{"compound": "Rh", "space_group": "Fm-3m", "system": "Ti-H pair (Ti on Rh's site and interstitial H), 108-site supercell, 3.31 Å apart, sharing 3 host neighbours, H beside 6 Rh", "method": "PBEsol on rescaled r2SCAN geometries", "remark": "not checked against measurements", "binding energy (positive if they attract) [eV]": 0.045}